Computed values

[DFT-HSE06] Si substituting for C close to the interface between SiO₂ and 4H-SiC(11̄00), at a depth of 0.2 Å in amorphous SiO₂ from interface 2, with 1 O and 3 Si nearest neighbors (remark: one site in one model): net spin moment (charge state +2) = 0.00 μB, length of the Si atom's shortest bond, to O (charge state +2) = 1.613 Å, intrinsic atomic orbital (IAO) charge of the Si atom (charge state +2) = 0.80 e
[DFT-HSE06] H interstitial at the SiO₂/Si₀.₇₅Ge₀.₂₅(110) interface (Si₀.₇₅Ge₀.₂₅ strained to Si), host a-SiO₂, depth from interface 1: 0.4 Å, bonded neighbors: 1 Si at q = +1, 1 Si at q = -1 (remark: one site in one model; its rebonding leaves an atom further out short of a bond): net spin moment (charge state -1) = 0.00 μB, length of the H atom's shortest bond, to Si (charge state -1) = 1.506 Å, intrinsic atomic orbital (IAO) charge of the H atom (charge state -1) = -0.15 e